Compound; Symmetry; Theory; Remark; Result
Na3MoH8 (sodium molybdenum hydride); I-42m; HSE06 hybrid DFT; -; theoretical lowest direct bandgap 3.15 eV
CsBa2ReO6 (cesium barium rhenium oxide); R-3; HSE06 hybrid DFT; -; "theoretical lowest direct bandgap 3.66 eV; theoretical band gap with SOC 3.36 eV; theoretical direct gap Eg,dir with spin-orbit coupling included 3.59 eV"
ordered Rb1.5K0.5TlBr3; C2/m; HSE06 hybrid DFT; -; "theoretical lowest direct bandgap 4.52 eV; theoretical band gap with SOC 4.30 eV; theoretical direct gap Eg,dir with spin-orbit coupling included 4.30 eV"
Na4NiI6F; Cm; HSE06 hybrid DFT; -; theoretical lowest direct bandgap 1.06 eV
TlTaOCl4; C2; HSE06 hybrid DFT; -; "theoretical lowest direct bandgap 3.52 eV; theoretical band gap with SOC 2.99 eV; theoretical direct gap Eg,dir with spin-orbit coupling included 3.41 eV"
NaLi3TiS4; P-43m; r2SCAN meta-GGA; -; theoretical lowest direct bandgap 3.18 eV
C11H16NO5P; P21; HSE06 hybrid DFT; -; "theoretical lowest direct bandgap 5.17 eV; theoretical band gap with SOC 5.17 eV"
C10H24Br2GeP2; C2/c; HSE06 hybrid DFT; -; "theoretical lowest direct bandgap 4.59 eV; theoretical band gap with SOC 4.54 eV"
CsAuF6 (cesium gold fluoride); R-3; HSE06 hybrid DFT; -; "theoretical lowest direct bandgap 4.59 eV; theoretical band gap with SOC 4.45 eV; theoretical direct gap Eg,dir with spin-orbit coupling included 4.54 eV"
LaCr2CmO6; Pmc21; r2SCAN+U; -; "theoretical lowest direct bandgap 2.90 eV; theoretical band gap with SOC 2.80 eV"
BiBO3; P2/c; HSE06 hybrid DFT; -; "theoretical lowest direct bandgap 4.02 eV; theoretical band gap with SOC 3.22 eV; theoretical direct gap Eg,dir with spin-orbit coupling included 3.35 eV"
RbAg2InBr6; R3; HSE06 hybrid DFT; -; "theoretical lowest direct bandgap 2.38 eV; theoretical band gap with SOC 2.29 eV"
Ba3Ho2OsO9 (barium holmium osmium oxide); P-3m1; HSE06 hybrid DFT; 4f levels left out; theoretical lowest direct bandgap 1.16 eV
ordered MgTe0.5Se0.5; P3m1; HSE06 hybrid DFT; -; "theoretical lowest direct bandgap 2.67 eV; theoretical band gap with SOC 2.38 eV; theoretical direct gap Eg,dir with spin-orbit coupling included 2.38 eV"
NaLuPo2; R-3m; HSE06 hybrid DFT; -; "theoretical lowest direct bandgap 2.14 eV; theoretical band gap with SOC 0.72 eV; theoretical direct gap Eg,dir with spin-orbit coupling included 1.23 eV"
Ni3Mo2O8(SeO3); P-1; HSE06 hybrid DFT; -; theoretical lowest direct bandgap 3.67 eV